Calculated properties

Calculations on intermetallic Ni₂CoPd (space group P4/mmm) with PET-OMat-S (machine-learned potential) yield a formation energy per atom of 0.02 eV per atom.
With AM05, we obtain for L12 Pd₃V (remark: not the ground state; doubtful: it includes the strain energy of another functional's geometry) a formation energy per atom of -0.22 eV per atom.
With PET-OMat-S (machine-learned potential), we obtain for MgCd₂ZnSe₄ (magnesium cadmium zinc selenide) (space group I4̄) a formation energy per atom of -0.80 eV per atom.
With DFT (PBEsol), we obtain for ordered CdSe₀.₅Te₀.₅ (space group P4/mmm) a formation energy per atom of -0.33 eV per atom.
Calculations on Sr₂BaGe₃O₉ (space group P4/mmm) with MACE-MPA-0 (machine-learned potential) yield a formation energy per atom of -2.30 eV per atom.
Calculations on ordered MoSe₀.₅Te₁.₅ (space group P3m1) with DFT (PBEsol) (remark: doubtful: it includes the strain energy of another functional's geometry) yield a formation energy per atom of -0.39 eV per atom.
With DFT (PBE), we obtain for SiNb₃C₂N₂ (space group P6̄m2) a formation energy per atom of -0.35 eV per atom.
With BLYP, we obtain for MoAlN (space group P4/nmm) (remark: doubtful: it includes the strain energy of another functional's geometry) a formation energy per atom of -0.19 eV per atom.
Calculations on intermetallic LuCu₂Li (space group Fm3̄m) with PET-OMAD-S (machine-learned potential) yield a formation energy per atom of -0.03 eV per atom.
With DFT (PBEsol), we obtain for FeCoB₂ (iron cobalt boride) (space group Imma) a formation energy per atom of -0.44 eV per atom.
Calculations on ordered Na₀.₅Li₂.₅Bi (space group P3m1) with DFT (PBEsol) yield a formation energy per atom of -0.51 eV per atom.
Calculations on MoW₃Se₆Te₂ (space group Pmm2) with PBE+D3(BJ) yield a formation energy per atom of -0.45 eV per atom.
Calculations on GeSb₂Te₄ (space group R3m) with DFT-LDA (remark: doubtful: it includes the strain energy of another functional's geometry) yield a formation energy per atom of -0.05 eV per atom. When GeSb2Te4 (phase not stated) is measured, the formation enthalpy is -92 kJ/mol.
Calculations on Mg₃Mn₃CrO₈ (magnesium manganese chromium oxide) (space group C2/m) with PBE+U yield a formation energy per atom of -2.44 eV per atom.
Calculations on Sb2S3 (space group C2/m) with DFT-LDA yield a formation energy per atom of -0.29 eV per atom. In experiments on Sb2S3 (Pnma), the formation enthalpy is -36 kcal/mol (298 K).
With RPBE, we obtain for InGa₂AlO₆ (indium gallium aluminum oxide) (space group R3) (remark: doubtful: it includes the strain energy of another functional's geometry) a formation energy per atom of -1.79 eV per atom.
Calculations on RbNdTe₂ (rubidium neodymium telluride) (space group R3̄m) with MACE-MPA-0 (machine-learned potential) yield a formation energy per atom of -1.44 eV per atom.
Calculations on 8H-SiC with DFT (PBE) (remark: doubtful: it includes the strain energy of another functional's geometry) yield a formation energy per atom of -0.24 eV per atom. Measurements on SiC (phase not stated) find a formation enthalpy of -15 kcal/mol (298 K).
With PBE+D3, we obtain for Ga₂Ag₂Se₃Te (space group P3m1) (remark: doubtful: it includes the strain energy of another functional's geometry) a formation energy per atom of -0.09 eV per atom.
Calculations on Ga₄Al₃As₇ (gallium aluminum arsenide) (space group Cm) with DFT-LDA yield a formation energy per atom of -0.38 eV per atom.
With DFT (PBEsol), we obtain for intermetallic Ni₂CuSn (space group P6̄m2) a formation energy per atom of 0.13 eV per atom.
Calculations on intermetallic Ag₄CuAuIn₂ (space group Pmm2) with DFT (r2SCAN) yield a formation energy per atom of -0.05 eV per atom.
With DFT (PBEsol), we obtain for BiNbO₄ (bismuth niobium oxide) (space group P1̄) a formation energy per atom of -2.18 eV per atom.
Calculations on intermetallic LaMn₄Ga₈ (space group I4/mmm) with PET-OMat-S (machine-learned potential) yield a formation energy per atom of -0.27 eV per atom.